Calculated properties

gaseous Sc(OH)(OEt)2, name: diethoxo(hydroxo)scandium by ωB97M-V//ωB97X-D3(BJ) => Sc 4s share of the extra electron's orbital in the relaxed anion 40 %, Sc 3d share of the extra electron's orbital in the relaxed anion 28 %, share of the extra electron's orbital in the relaxed anion that lies outside the free atoms' occupied shells 29 %, root-mean-square radius of the extra electron's orbital in the relaxed anion 2.6 Å